According to PET-MAD-S 1.6 (machine-learned potential), ordered Cs0.25Rb0.25Na0.5Br0.25Cl0.75 in Cm (remark: without LO-TO splitting) has a maximum zone-center phonon frequency (no LO-TO splitting) of 190 cm-1.